Calculated properties

| Compound | Case | Functional | Remark | Result |
|---|---|---|---|---|
| reaction cyclo[C(CHC)CCCHCH]* → cyclo[CCCCHCH]* + CHC* on Ru(10-15) precovered with 8.9 O per nm² | 1.35 nm² of surface per periodic cell | harmonic transition-state theory on r2SCAN+rVV10//rev-vdW-DF2 | the same calculation in rev-vdW-DF2 missed its lab check on clean surfaces' barriers; the layer rearranges into a higher form than its reference, and a lower one may exist; the search may have missed a lower arrangement of the layer | 200 °C forward rate constant, log10(k/s⁻¹) -2.7; 300 °C forward rate constant, log10(k/s⁻¹) 0.1; 400 °C forward rate constant, log10(k/s⁻¹) 2.1; common logarithm of the rate constant of the back reaction in s⁻¹ per site, at 300 °C and unit coverages 7.3 |
| a free-standing (010) film of 6 cation layers cut from polar orthorhombic (Pca21) ZrO2 | polar axis c, with 2 NH3 taken up on each face per 27 Å² cell | HSE06 on r2SCAN+rVV10 geometries | not checked against measurements; the bare film is only metastable; sensitive to the arrangement of H | ionisation potential shift relative to the clean slab (measured from the bulk valence band maximum, averaged over the two faces) -3.19 eV |